Calculated properties

| formula | space group | case | functional | remark | result |
|---|---|---|---|---|---|
| cubic scandium sesquioxide | Ia-3, no. 206 | Ti interstitial defect, at the lowest point of the migration energy curve | HSE | the supercell may bias an open shell's anisotropy; not checked against measurements | lowest principal value of the elastic dipole (positive if it expands the crystal) (charge +2, Fermi level at the valence band top) 11.8 eV; middle principal value of the elastic dipole (positive if it expands the crystal) (charge +2, Fermi level at the valence band top) 11.8 eV; highest principal value of the elastic dipole (positive if it expands the crystal) (charge +2, Fermi level at the valence band top) 13.9 eV |
| wurtzite gallium mononitride | P6_3mc, no. 186 | complex of an As atom occupying a N lattice site and a Fe atom occupying a Ga lattice site, energetically preferred configuration in each charge state | DD-r²SCAN | not checked against measurements | lowest principal value of the elastic dipole (positive if it expands the crystal) (charge +1, Fermi level at the valence band top) 11.2 eV; middle principal value of the elastic dipole (positive if it expands the crystal) (charge +1, Fermi level at the valence band top) 25.3 eV; highest principal value of the elastic dipole (positive if it expands the crystal) (charge +1, Fermi level at the valence band top) 25.3 eV |
| ferroelectric orthorhombic hafnium(IV) oxide | - | complex of a Sr atom occupying a Hf lattice site and an Y atom occupying a Hf lattice site, energetically preferred configuration in each charge state | HSE | the pair may not be bound; not checked against measurements | lowest principal value of the elastic dipole (positive if it expands the crystal) (charge -3, Fermi level at the valence band top) 23.2 eV; middle principal value of the elastic dipole (positive if it expands the crystal) (charge -3, Fermi level at the valence band top) 32.5 eV; highest principal value of the elastic dipole (positive if it expands the crystal) (charge -3, Fermi level at the valence band top) 43.1 eV |
| diamond cubic elemental silicon | - | complex of a substitutional Al impurity and a Cr interstitial defect, energetically preferred configuration in each charge state | r²SCAN | - | lowest principal value of the elastic dipole (positive if it expands the crystal) (charge +1, Fermi level at the valence band top) 3.8 eV; middle principal value of the elastic dipole (positive if it expands the crystal) (charge +1, Fermi level at the valence band top) 6.7 eV; highest principal value of the elastic dipole (positive if it expands the crystal) (charge +1, Fermi level at the valence band top) 10.0 eV |
| HfSiO4 (hafnium(IV) silicate) | I4_1/amd, no. 141 | complex of a Ti atom occupying a Hf lattice site and a H interstitial defect, energetically preferred configuration in each charge state | r²SCAN | the supercell may bias an open shell's anisotropy; not checked against measurements | lowest principal value of the elastic dipole (positive if it expands the crystal) (charge 0) -1.8 eV; middle principal value of the elastic dipole (positive if it expands the crystal) (charge 0) 0.0 eV; highest principal value of the elastic dipole (positive if it expands the crystal) (charge 0) 3.5 eV |
| cubic boron monoarsenide | F-43m, no. 216 | complex of a Be atom occupying a B lattice site and a B monovacancy, energetically preferred configuration in each charge state | DD-r²SCAN | the spin is unsure; the pair may not be bound; not checked against measurements | lowest principal value of the elastic dipole (positive if it expands the crystal) (charge -2, Fermi level at the valence band top) -15.5 eV; middle principal value of the elastic dipole (positive if it expands the crystal) (charge -2, Fermi level at the valence band top) 10.5 eV; highest principal value of the elastic dipole (positive if it expands the crystal) (charge -2, Fermi level at the valence band top) 11.1 eV |
| zinc-blende ZnS | F-43m, no. 216 | Ni interstitial defect, at the lowest point of the migration energy curve | HSE | not checked against measurements | lowest principal value of the elastic dipole (positive if it expands the crystal) (charge 0) 2.4 eV; middle principal value of the elastic dipole (positive if it expands the crystal) (charge 0) 2.4 eV; highest principal value of the elastic dipole (positive if it expands the crystal) (charge 0) 4.5 eV |
| cubic Y2O3 | Ia-3 | Zr on Y's site next to a vacancy of Y, in the lowest form on its migration path | HSE | a rival form or path lies close; not checked against measurements | lowest principal value of the elastic dipole (positive if it expands the crystal) (charge -2, Fermi level at the valence band top) -1.9 eV; middle principal value of the elastic dipole (positive if it expands the crystal) (charge -2, Fermi level at the valence band top) 1.8 eV; highest principal value of the elastic dipole (positive if it expands the crystal) (charge -2, Fermi level at the valence band top) 9.9 eV |